Calculated properties

formula & symmetry & functional & result \\
\hline
LaYPd2In4 & Amm2 & DFT (r2SCAN) & ratio of absorption cross-section to particle volume for a small sphere suspended in water at wavelengths of 400 to 700 nm 17 μm²/μm³; ratio of absorption cross-section to particle volume for a small sphere suspended in water at wavelengths of 700 to 1350 nm 5.6 μm²/μm³ \\
Y₄PI₅ & C2/m & r2SCAN+rVV10 & unscreened free-electron (Drude) plasma energy 1.90 eV; lowest unscreened intraband plasma energy over electric-field directions 0.65 eV; lowest plasmon energy ħω_pl 16.29 eV; total solar absorptance of an opaque surface 66 %; visible light transmission (VLT) through a 10 nm film 55 %; width of the photon-energy range with hyperbolic dispersion 0.65 eV \\
C₁₂H₈F₂N₂ & P2₁/c & r2SCAN+rVV10 & per-atom electron population of the occupied F(2p) states 5.2; VBM-referenced center of mass of the occupied F 2p partial DOS -6.23 eV \\
AuLi₂NaO₂ & Pnnm & DFT (r2SCAN) & m*_DOS (electrons) 1.1 mₑ; effective conduction band density of states (300 K) 2.9e+19 cm^-3; energy separation to the next conduction band 0.17 eV; hole effective mass 3.7 mₑ; hole density-of-states effective mass 4.8 mₑ; hole effective density of states (Nv) at room temperature 2.6e+20 cm^-3 \\
BaCa2CoF8 & P2/m & r2SCAN+U & total magnetic moment per atom 0.00 μB per atom \\
LaSeO₃F & P2₁/c & DFT (r2SCAN) & stiffness coefficient c11 166 GPa; stiffness coefficient c12 33.2 GPa; stiffness coefficient c13 33.6 GPa; stiffness coefficient c22 110 GPa; stiffness coefficient c23 20.1 GPa; stiffness coefficient c33 96.7 GPa \\
Sn₃Pd₁₂Sb & P4/mmm & DFT (r2SCAN) & DOS at the Fermi level 0.21 per eV per atom \\
C₅H₆ClN₃O₂ & P-1 & r2SCAN+rVV10 & B/G 1.95; speed of sound (longitudinal) 3.87 km/s; shear wave velocity 2.13 km/s; Debye velocity 2.38 km/s; Debye temperature θD 330 K; minimum lattice contribution to the thermal conductivity 0.98 W/(m·K) \\